{"formula": "L1₁-ordered PtCu", "case": "+1.5% uniaxial strain along [0001]", "xc": "DFT-PBEsol", "intrinsic resistivity at 300 K [μΩ-cm]": 3}
{"formula": "Al2 Ta1 Ti1", "sg": "I4/mmm", "xc": "DFT (r2SCAN)", "intrinsic resistivity at 300 K [μΩ-cm]": 16}